First-principles data

Crystal & Space group & Method & Maximum site-projected spin moment [Bohr magnetons] \\
\hline
MgCo6P4 & P-6m2 & PBE & 0.000 \\